{"formula": "Ba2 O9 Ti5", "sg": "P4/mmm", "case": "neutral Ti vacancy (6-fold site), relative to the pure elements, supercell of 32 atoms", "xc": "DFT-r2SCAN", "remark": "doubtful", "defect formation enthalpy ΔHf [eV]": 7.89}
{"formula": "GeSi3C3Sn", "sg": "P3m1", "case": "neutral H interstitial, 48-atom cell, from the pure elements", "xc": "r2SCAN+SOC", "remark": "doubtful: it includes the strain energy of another functional's geometry", "defect formation enthalpy ΔHf [eV]": 0.57}